Calculated properties

O vacancy with added 2 H near the interface of amorphous Al2O3 on ZnO(11-20), 0.5 Å into the amorphous Al2O3 from interface 1 by r²SCAN (remark: one site in one model; a lower structure may be missing; includes a wider rearrangement of the stack; not checked against measurements) → binding energy (positive if bound) relative to 2 separate atoms of interstitial H 4.2 Å into the amorphous Al2O3 (Fermi level at mid-gap of ZnO) -3.67 eV, binding energy (positive if bound) relative to 2 separate atoms of interstitial H 4.2 Å into the amorphous Al2O3 (Fermi level at the CBM of ZnO) -2.43 eV
amorphous In-Ga-Zn oxide (In:Ga:Zn = 3:2:1), Ga atom (bonded to 4 O; 3.36 Å from the defect) at interstitial H (charge -1; as H on metal; nearest metals Ga at 1.7 Å, Zn at 1.7 Å, Ga at 2.4 Å, In at 2.9 Å and In at 2.9 Å) by r²SCAN (remark: not checked against measurements; a learned potential made the glass; usually not the lowest form at this charge; without the cell's charged background, about 0.2 eV higher per unit of positive charge; with the core hole its sign may differ) → initial-state Ga 1s binding-energy shift (relative to its element's mean in the defect-free film) -0.10 eV, initial-state Ga 1s binding-energy shift (relative to the same atom without the defect) -0.17 eV
zinc-blende InP (F-43m), vacancy of P next to interstitial H, charge 0, C2v symmetry, local vibrational mode: the highest of 3, an asymmetric In-H-In stretch by PBEsol at r²SCAN's lattice (remark: the cell may be too small; may depend on the cell's size and k-points; rough, as the stretch pulls hard on its neighbours) → harmonic wavenumber 914 cm-1
single magnesium adatom at the B-type step edge, with its triangular microfacet, on silver (111) by transition-state theory on RPBE with r²SCAN+rVV10's prefactor (remark: the same calculation in r2SCAN+rVV10 missed its lab check on barriers) → rate per path of hopping along the step's foot (25 °C) 2.7e+09 s⁻¹, rate per path of hopping along the step's foot (100 °C) 1.1e+10 s⁻¹, rate per path of hopping along the step's foot (250 °C) 5.1e+10 s⁻¹, rate per path of hopping along the step's foot (400 °C) 1.2e+11 s⁻¹
nickel monoaluminide (Pm-3m), Ru randomly substituted for Ni, 11.8 per 100 lattice sites, or 24% of the Ni sites by PBEsol → density of states at the Fermi level 0.44 states/(eV atom)
splitting of surface-bound HCOOH into surface-bound CHOH and O on the ruthenium (10-15) surface already carrying 1.8 ethylcyclopentadienyl ligands per square nanometer, 1.69 nm² cell by harmonic transition-state theory on RPBE//rev-vdW-DF2 → log10 of the backward rate constant in s⁻¹ (300 °C, per site at unit coverages) -2.0
amorphous oxide of In and Ga in the atomic ratio 3:1, In atom (bonded to 4 O at 2.00 to 2.17 Å), defect-free, quenched sample 5 by LAK on r²SCAN geometries (remark: such values missed their lab check, which had only other elements; a learned potential made the glass) → quadrupole coupling C_Q of ¹¹⁵In -307 MHz
titanium disilicide (Cmcm), vanadium diffusing by the vacancy mechanism, on Ti's site, paired with a vacancy of Ti, axes a < c < b by r²SCAN (remark: this method missed its lab check; an upper bound) → activation energy of diffusion at a fixed vacancy concentration 4.85 eV
co-substituted antipolar Pbca-ZrO2 with Y at a cation fraction of 3.12% and H at an anion fraction of 1.56%, stress-free, one quasi-random Zr31YO63H cell by HSE06 on r²SCAN+rVV10 geometries (remark: not checked against measurements) → highest filled level relative to the polar Pca21 phase's (aligned at the anions) -0.10 eV, lowest empty level relative to the polar Pca21 phase's (aligned at the anions) -0.18 eV
P-4m2 GaAlAs2 doped with 1.4×10²¹ cm⁻³ Te (6.25% of the As sites), ordered alloy, periodic array of neutral dopants, at the undoped r2SCAN lattice, no spin-orbit coupling by LAK on r²SCAN geometries (remark: the same calculation in HSE06 missed its lab check) → calculated change in the band gap on doping (between the host-like band edges) 0.019 eV
hydroxylated α-cristobalite SiO2(101) (single silanols, 4.9 OH/nm²), band of the torsion of OH bonded to Zr (one mode per cell) at the reacting site before the step Zr-O-H* + Hf(NMe2)4 → Zr-O-Hf(NMe2)3* + HNMe2 (earlier: ZrCl4 binds at O-H and loses Cl as HCl, then H2O replaces the grafted group's Cl with OH, releasing HCl (three times)), 1.6 nm² cell by r²SCAN+rVV10 (remark: not checked against measurements; less sure, as it couples to atoms that were held) → infrared intensity (per cell, field normal to the surface) 24 km/mol
amorphous In-Ga oxide (In:Ga = 1:5), O atom (bonded to 3 Ga; 2.79 Å from the defect) at an O vacancy (charge +2; the missing O was bonded to 3 Ga; nearest metals Ga at 2.1 Å, Ga at 2.5 Å, Ga at 2.8 Å, Ga at 3.1 Å and Ga at 3.2 Å) by LAK on r²SCAN geometries (remark: such values missed their lab check; a learned potential made the glass) → quadrupole coupling C_Q of ¹⁷O 5.31 MHz
IGZO, PKA on the O sublattice, layered, Ga/Zn-ordered structure, axes b < a < c, bonded to 2 Ga and 2 Zn, 182-atom cell at 0 K, kicked about 3° off the line of one of its bonds, away from that neighbour, 62° from pointing at a bonded neighbour, 102° from the c axis, on a line that passes 1.0 Å from the O atom 4.2 Å ahead, one trajectory after a recoil of 15.7 eV by r²SCAN molecular dynamics (remark: may be off, as a trajectory didn't conserve energy well) → closest In-In approach in the cell 3.15 Å, closest In-O approach in the cell 1.92 Å, closest In-Zn approach in the cell 3.26 Å, closest O-O approach in the cell 1.37 Å, closest O-Zn approach in the cell 1.75 Å, closest Zn-Zn approach in the cell 2.77 Å
a shorted capacitor of wurtzite Al0.67Sc0.33N (0001) between Mo(110) electrodes, 8 cation planes thick, ordered alloy with zigzag chains of the rarer cation, bcc Mo strained to fit the film, abrupt single-domain model, with 1/3 H added for each outermost cation at its top interface, polarized away from the top interface, at the interface that the polarization points away from by r²SCAN+rVV10 (remark: not checked against measurements) → distance from the film's outermost cations to the electrode's first plane 2.65 Å, buckling of the electrode's first plane 0.27 Å, Bader charge of the nearer half of the electrode 4.76 e/nm², mean Bader charge of the film's outermost H -0.45 e, mean Bader charge of the film's outermost N -2.00 e, greatest height of the film's H beyond its outermost cations 1.94 Å
amorphous In-Ga-Zn oxide (In:Ga:Zn = 4:1:1), O atom (bonded to 3 In and 1 Zn at 2.02 to 2.25 Å), defect-free, quenched sample 5 by LAK on r²SCAN geometries (remark: such values missed their lab check; a learned potential made the glass) → quadrupole coupling C_Q of ¹⁷O -1.52 MHz
hydroxyl-covered (0001) face of alpha-Al2O3 bearing 15.3 bridged OH groups per square nanometre, surface O atom (bonded to H and 2 Al, and to Al of the adsorbate; level with the adsorbate-free surface's top heavy atom; one of 2 alike) beside the adsorbed product of the step O-H* + AlMe2(OiPr) → O-AlMe(OiPr)* + CH4, coverage 0.73 per nm² by r²SCAN on r²SCAN+rVV10 geometries (remark: the product may have lower forms) → Bader charge of O (ground state) -1.49 e, Bader charge of O (with the core hole, counting its charge) -0.99 e
gas-phase ion-pair formation e⁻ + SnMe2(iPr) → SnMe(iPr)⁺ + CH3⁻ + e⁻ by CCSD(T)//ωB97X-D3(BJ) (remark: not checked against measurements) → thermochemical threshold energy at 0 K 9.06 eV
reactant adduct in the vapor-phase ligand-exchange step SiH2ClCH3 + AlH3 → SiH3Cl + AlH2(CH3), singlet by ωB97M-V//ωB97X-D3(BJ) (remark: not checked against measurements) → enthalpy at 298 K relative to the separated reactants -38.5 kJ/mol
reaction 9 Cu(P(CH3)3)(acac)(g) + 13 Al(CH3)3(g) → Cu9Al4(s) + 9 Al(acac)(CH3)2(g) + 9 P(CH3)3(g) + 21 CH3(g), acac: acetylacetonate by RPBE//rev-vdW-DF2 (remark: this method missed its lab check, putting depositions too far uphill) → electronic reaction energy 14.34 eV, reaction free energy with each gas at 1 bar (200 °C) 2.97 eV, reaction free energy with each gas at 1 bar (300 °C) 1.01 eV, reaction free energy with each gas at 1 bar (400 °C) -0.93 eV
reaction Mo(acac)3(g) + 3/2 CH3CH(CH3)OH(g) → Mo(s) + 3/2 CH3C(CH3)O(g) + 6 C2H4(g) + 3 CO2(g), acac: acetylacetonate by r²SCAN+rVV10//rev-vdW-DF2 (remark: this method missed its lab check, putting depositions too far uphill) → electronic reaction energy 6.81 eV, reaction free energy with each gas at 1 bar (200 °C) 0.16 eV, reaction free energy with each gas at 1 bar (300 °C) -1.09 eV, reaction free energy with each gas at 1 bar (400 °C) -2.33 eV
a-In–Ga–Zn–O with cation ratio In:Ga:Zn = 2:3:1, Ga atom (bonded to 4 O; to 5 O without the defect; 3.42 Å from the defect) at an O vacancy (charge +2; the missing O was bonded to 1 In and 2 Ga; nearest metals Ga at 2.4 Å, In at 2.5 Å, Ga at 3.4 Å, In at 3.4 Å and Ga at 3.4 Å) by r²SCAN (remark: not checked against measurements; a learned potential made the glass; includes a lasting rearrangement of the glass; without the cell's charged background, about 0.2 eV higher per unit of positive charge; with the core hole its sign may differ) → initial-state Ga 1s binding-energy shift (relative to its element's mean in the defect-free film) 0.00 eV, initial-state Ga 1s binding-energy shift (relative to the same atom without the defect) 0.11 eV
diamond cubic silicon (Fd-3m), Au–C complex (AuSi–CSi), in its lowest form at each charge by HSE06 (remark: the spin is unsure) → change in formation energy at a hydrostatic volume change of -1.5% (charge -1, Fermi level at the valence band top) -204 meV, change in formation energy at a hydrostatic volume change of +1.5% (charge -1, Fermi level at the valence band top) 195 meV, change in formation energy at -2% biaxial strain in the (001) plane in the most favourable orientation (charge -1, Fermi level at the valence band top) -475 meV, change in formation energy at +2% biaxial strain in the (001) plane in the most favourable orientation (charge -1, Fermi level at the valence band top) 130 meV, change in formation energy at -1% strain under uniaxial stress along [110] in the most favourable orientation (charge -1, Fermi level at the valence band top) -197 meV, change in formation energy at +1% strain under uniaxial stress along [110] in the most favourable orientation (charge -1, Fermi level at the valence band top) -7 meV
HfZrO4 (Pc), C on O's site, on the O site with 1 Hf + 2 Zr neighbours at a mean 2.11 Å, net spin 0 μB at charge 0 and 1 μB at charge -1, in a metastable form at charge -1 by HISS (remark: one charge is never the lowest (negative U); a lower electronic state was found; one vibration describes it poorly; such values missed their lab check) → Huang Rhys factor (charge 0, from the geometry of charge -1) 24, effective phonon energy (charge 0, along the 0/-1 configuration coordinate) 58 meV, effective phonon energy (charge -1, along the 0/-1 configuration coordinate) 37 meV
interstitial hydrogen in amorphous indium tungsten oxide (In:W = 5:1), mean over samples by HISS + transition-state theory with r²SCAN prefactors (remark: a learned potential made the glass; the activation energy is too high, to judge by measurements on In-Ga-Zn oxides) → log10 of the defect's diffusivity in cm²/s (at 100 °C, Fermi level at the conduction band minimum, with trapping at charge -1) -21.4, log10 of the defect's diffusivity in cm²/s (at 200 °C, Fermi level at the conduction band minimum, with trapping at charge -1) -17.1, log10 of the defect's diffusivity in cm²/s (at 300 °C, Fermi level at the conduction band minimum, with trapping at charge -1) -14.2, log10 of the defect's diffusivity in cm²/s (at 400 °C, Fermi level at the conduction band minimum, with trapping at charge -1) -12.3